First-principles data

At the HSE level, SrAgP (I4$_1$md) shows a calculated minimum vertical gap between the valence and conduction bands of 0.85 eV and a calculated band gap including spin-orbit coupling of 0.55 eV.